First-principles data

Cs2KAcCl6 (space group P21/c) was studied in r2SCAN+rVV10, where its quadrupole coupling size (K) equals 0.637 MHz, its highest NQR line (K) equals 0.327 MHz, its field gradient Vzz (Ac) equals 2.03 ×10²¹ V/m² and its field gradient's asymmetry (Ac) equals 0.79.
Within r2SCAN+U+rVV10, Tl2WI2Cl4 (space group C2/m) is found to have a quadrupole coupling size (I) of 533 MHz, a highest NQR line (I) of 160 MHz, a field gradient Vzz (Cl) of 10.8 ×10²¹ V/m², a field gradient's asymmetry (Cl) of 0.44, a quadrupole coupling size (Cl) of 21.3 MHz and a highest NQR line (Cl) of 11.0 MHz.
SrTaF6 (space group R-3m) was studied in DFT-r2SCAN, where its quadrupole coupling size (Ta) equals 1022 MHz, its highest NQR line (Ta) equals 219 MHz, its field gradient Vzz (F) equals 6.39 ×10²¹ V/m² and its field gradient's asymmetry (F) equals 0.35.
TlSe-type InGaTe2 (space group I4/mcm) was studied in r2SCAN+rVV10, where its quadrupole coupling size (Ga) equals 0.836 MHz, its highest NQR line (Ga) equals 0.418 MHz, its field gradient Vzz (Te) equals -24.9 ×10²¹ V/m² and its field gradient's asymmetry (Te) equals 0.66.
Bi2CuMnO6 (space group C2/m) was studied in r2SCAN+U, where its quadrupole coupling size (Cu) equals 46.8 MHz, its highest NQR line (Cu) equals 23.4 MHz, its field gradient Vzz (Mn) equals -4.35 ×10²¹ V/m², its field gradient's asymmetry (Mn) equals 0.31, its quadrupole coupling size (Mn) equals 34.7 MHz and its highest NQR line (Mn) equals 10.2 MHz.
Within DFT-r2SCAN, BaCa(CO3)2 (space group C2/c) is found to have a quadrupole coupling size (Ca) of 2.10 MHz, a highest NQR line (Ca) of 0.447 MHz, a field gradient Vzz (C) of 2.99 ×10²¹ V/m² and a field gradient's asymmetry (C) of 0.04.
Ti3TaTe8 (space group R-3m) was studied in r2SCAN+rVV10, where its quadrupole coupling size (Ta) equals 1297 MHz and its highest NQR line (Ta) equals 278 MHz.
Na4Ga3Si3O12Cl (space group P-43n) was studied in DFT-r2SCAN, where its quadrupole coupling size (Ga) equals 4.63 MHz, its highest NQR line (Ga) equals 2.31 MHz, its field gradient Vzz (Si) equals 0.28 ×10²¹ V/m², its field gradient's asymmetry (Si) equals 0.00, its field gradient Vzz (O) equals 7.72 ×10²¹ V/m² and its field gradient's asymmetry (O) equals 0.44.
Within DFT-r2SCAN, SrRh2Ge (space group Cmcm) is found to have a quadrupole coupling size (Ge) of 20.8 MHz and a highest NQR line (Ge) of 3.41 MHz.
Within DFT-r2SCAN, Sr2CaPt4In3 (space group P-4m2) is found to have a quadrupole coupling size (Ca) of 2.45 MHz and a highest NQR line (Ca) of 0.525 MHz.
Within r2SCAN+rVV10, Sr4SbAsI2 (space group P2/m) is found to have a quadrupole coupling size (As) of 28.8 MHz and a highest NQR line (As) of 15.1 MHz.
Within DFT-r2SCAN, Au6GaGe (space group P-1) is found to have a quadrupole coupling size (Ge) of 61.8 MHz and a highest NQR line (Ge) of 10.0 MHz.
Within DFT-r2SCAN, BaV2P2 (space group I4/mmm) is found to have a quadrupole coupling size (V) of 2.37 MHz, a highest NQR line (V) of 0.487 MHz, a field gradient Vzz (P) of -0.36 ×10²¹ V/m² and a field gradient's asymmetry (P) of 0.98.
CaY5In3 (space group P63/mcm) was studied in DFT-r2SCAN, where its quadrupole coupling size (In) equals 61.4 MHz and its highest NQR line (In) equals 10.1 MHz.
Within r2SCAN+rVV10, CsRbHfSe3 (space group C2/c) is found to have a quadrupole coupling size (Rb) of 11.0 MHz, a highest NQR line (Rb) of 6.24 MHz, a field gradient Vzz (Hf) of -10.9 ×10²¹ V/m², a field gradient's asymmetry (Hf) of 0.54, a quadrupole coupling size (Hf) of 889 MHz and a highest NQR line (Hf) of 185 MHz.
SrCeO2Br (space group Cmc21) was studied in r2SCAN+U, where its quadrupole coupling size (O) equals 0.562 MHz, its highest NQR line (O) equals 0.166 MHz, its field gradient Vzz (Br) equals -4.61 ×10²¹ V/m², its field gradient's asymmetry (Br) equals 0.04, its quadrupole coupling size (Br) equals 34.4 MHz and its highest NQR line (Br) equals 17.2 MHz.
Within DFT-r2SCAN, Ca2VPt3Si4 (space group P-4m2) is found to have a quadrupole coupling size (V) of 1.92 MHz and a highest NQR line (V) of 0.412 MHz.
Within DFT-r2SCAN, Gd2Ir2Be (space group Immm) is found to have a quadrupole coupling size (Be) of 0.954 MHz and a highest NQR line (Be) of 0.491 MHz.
La-123 (Ba2LaCu3O7) was studied in DFT-r2SCAN, where its quadrupole coupling size (La) equals 64.1 MHz and its highest NQR line (La) equals 13.7 MHz.
Within r2SCAN+rVV10, LaCuPCl (space group R-3m) is found to have a quadrupole coupling size (Cl) of 1.24 MHz and a highest NQR line (Cl) of 0.621 MHz.
Ti2PdAu6 (space group C2/m) was studied in DFT-r2SCAN, where its quadrupole coupling size (Pd) equals 107 MHz and its highest NQR line (Pd) equals 31.9 MHz.
KNa2At3 (space group I4/mmm) was studied in r2SCAN+rVV10, where its quadrupole coupling size (Na) equals 0.446 MHz and its highest NQR line (Na) equals 0.223 MHz.
BaMgVF7 (space group P21/c) was studied in r2SCAN+U, where its quadrupole coupling size (Mg) equals 5.08 MHz, its highest NQR line (Mg) equals 1.37 MHz, its field gradient Vzz (V) equals -9.70 ×10²¹ V/m², its field gradient's asymmetry (V) equals 0.25, its quadrupole coupling size (V) equals 12.2 MHz and its highest NQR line (V) equals 2.60 MHz.
Within DFT-r2SCAN, La2Ni2Ga3Sn (space group Cmmm) is found to have a quadrupole coupling size (Ni) of 9.74 MHz, a highest NQR line (Ni) of 4.92 MHz, a field gradient Vzz (Sn) of 17.1 ×10²¹ V/m² and a field gradient's asymmetry (Sn) of 0.47.